Calculated properties

formula; space group; case; experimental value; method; result
rhombohedral SnTi5N8 (tin titanium nitride); R-3m; on the lattice of SnGe5N8; -; PBEsol; hole mass (harmonic mean over directions) 0.545 m_e
TiW2CN2; P-6m2; -; -; PBE; density of states within about 0.2 eV of the Fermi level 0.248 states/eV per atom
wurtzite AlP; P63mc; -2% uniaxial strain along [1-100]; unstrained AlP (F-43m): smallest direct gap 3.62 eV; BLYP; theoretical smallest direct gap 2.389 eV
hexagonal ordered Sn0.5Ge0.5; P6_3mc; -; -; LDA; volume 28.1 Å³ per atom